Q: What does PBEsol+SOC give for tetragonal BaCoNiP2 (I-4m2)?
A: The density of states within about 0.2 eV of the Fermi level is 0.914 states/eV per atom, the largest spin moment on one atom is 0.342 μB and the largest orbital moment on one atom, in size is 0.027 μB.

Q: What does HISS give for orthorhombic ordered Ta1.5Nb2.5Au (Amm2)?
A: The density of states within about 0.2 eV of the Fermi level is 0.712 states/eV per atom.

Task: estimate the SOGGA11 result for tetragonal Mg3Sc4Rh (P4/mmm).
Answer: density of states within about 0.2 eV of the Fermi level 0.985 states/eV per atom and largest spin moment on one atom 0.012 μB

Q: What does r2SCAN meta-GGA give for MgZr2Rh (P4mm) (at 3 GPa)?
A: The density of states within about 0.2 eV of the Fermi level is 0.449 states/eV per atom and the mean Fermi velocity is 4.299 10⁵ m/s.

Q: What does SCAN give for rock-salt TiN (Fm-3m)?
A: The density of states within about 0.2 eV of the Fermi level is 0.405 states/eV per atom and the mean Fermi velocity is 7.327 10⁵ m/s.

Q: What does optB88-vdW give for CoNi3Mn2 (P2/m) (remark: not the ground state)?
A: The density of states within about 0.2 eV of the Fermi level is 1.300 states/eV per atom, the spin polarisation near the Fermi level is 19.16 % and the largest spin moment on one atom is 2.304 μB.

Q: What does optPBE-vdW give for Ta2CN (P3m1) (-3% biaxial strain in the (0001) plane, other dimensions held)?
A: The density of states within about 0.2 eV of the Fermi level is 0.566 states/eV per atom, the mean Fermi velocity is 3.713 10⁵ m/s, the energy relative to the unstrained cell is 36.54 meV/atom and the mean in-plane stress, positive in tension is -14.91 GPa.

Q: What does HSE06 hybrid DFT give for trigonal SnPbSi (P-3m1)?
A: The density of states within about 0.2 eV of the Fermi level is 0.119 states/eV per atom, the shear modulus (Hill average) is 22.57 GPa, the Young's modulus (Hill average) is 57.91 GPa, the elastic constant C11 is 70.86 GPa, the elastic constant C12 is 30.19 GPa and the elastic constant C13 is 26.34 GPa.

Q: What does DFT (PBEsol) give for cubic TiRu3C (Pm-3m)?
A: The density of states within about 0.2 eV of the Fermi level is 0.269 states/eV per atom, the shear modulus (Hill average) is 186.3 GPa, the Young's modulus (Hill average) is 461.6 GPa, the elastic constant C11 is 618.4 GPa, the elastic constant C12 is 132.4 GPa and the elastic constant C44 is 155.8 GPa.

Task: estimate the DFT (PBEsol) result for CaGe2Zn2 (I4/mmm).
Answer: density of states within about 0.2 eV of the Fermi level 0.333 states/eV per atom, Drude plasma energy (mean over directions) 4.379 eV, Drude plasma energy (in the basal plane) 4.538 eV, Drude plasma energy (along c) 4.043 eV, resistivity times mean free path, ρλ (mean over directions) 18.62 10⁻¹⁶ Ω m² and resistivity times mean free path, ρλ (in the basal plane) 18.94 10⁻¹⁶ Ω m²

Q: What does LAK give for tetragonal NbNiGe (I4/mmm)?
A: The density of states within about 0.2 eV of the Fermi level is 0.718 states/eV per atom and the energy relative to the P4/nmm structure is 7.41 meV/atom.

Task: estimate the LDA+SOC result for tetragonal Hf3Ni (P4/mmm).
Answer: density of states within about 0.2 eV of the Fermi level 0.859 states/eV per atom and mean Fermi velocity 3.113 10⁵ m/s

Task: estimate the DFT-LDA result for Mg2CoPtCu4 (I4/mmm) (remark: not the ground state).
Answer: density of states within about 0.2 eV of the Fermi level 0.543 states/eV per atom, spin polarisation near the Fermi level -56.80 % and largest spin moment on one atom 0.838 μB

Task: estimate the HSE06 hybrid DFT result for Ba2Cu (P-3m1).
Answer: density of states within about 0.2 eV of the Fermi level 0.813 states/eV per atom and mean Fermi velocity 4.343 10⁵ m/s

Task: estimate the HISS result for cubic LaH2 (+3% biaxial strain parallel to (110)).
Answer: density of states within about 0.2 eV of the Fermi level 0.250 states/eV per atom, mean Fermi velocity 6.521 10⁵ m/s, energy relative to the unstrained cell 12.11 meV/atom and mean in-plane stress, positive in tension 4.150 GPa

Task: estimate the DFT-LDA result for ZrRuNiGa (F-43m).
Answer: density of states within about 0.2 eV of the Fermi level 0.694 states/eV per atom and mean Fermi velocity 3.586 10⁵ m/s

Task: estimate the r²SCAN+SOC result for ReB2-type RuB2.
Answer: density of states within about 0.2 eV of the Fermi level 0.339 states/eV per atom

Q: What does DFT-LDA give for B2 TiCo (+3% equibiaxial strain in (110), other strain components zero)?
A: The density of states within about 0.2 eV of the Fermi level is 1.410 states/eV per atom, the mean Fermi velocity is 3.061 10⁵ m/s and the largest spin moment on one atom is 0.000 μB.

Q: What does vdW-DF3-opt2 give for AuCd-type MoPt?
A: The density of states within about 0.2 eV of the Fermi level is 0.752 states/eV per atom and the mean Fermi velocity is 3.689 10⁵ m/s.

Q: What does DFT-LDA give for TiTaNi2Al4 (Pmm2) (-2% uniaxial strain along [001])?
A: The density of states within about 0.2 eV of the Fermi level is 0.773 states/eV per atom.

Q: What does HISS+SOC give for B19 VPt?
A: The density of states within about 0.2 eV of the Fermi level is 0.620 states/eV per atom and the mean Fermi velocity is 3.901 10⁵ m/s.

Q: What does r²SCAN+SOC give for orthorhombic Hf2N (Pnnm)?
A: The density of states within about 0.2 eV of the Fermi level is 0.391 states/eV per atom and the energy relative to the P-3m1 structure is 8.65 meV/atom.

Q: What does DFT-LDA give for tetragonal LaAg2Al2 (I4/mmm)?
A: The density of states within about 0.2 eV of the Fermi level is 0.631 states/eV per atom.

Q: What does OFR2 give for orthorhombic NbTa2Ge2Si4 (C222)?
A: The density of states within about 0.2 eV of the Fermi level is 0.361 states/eV per atom.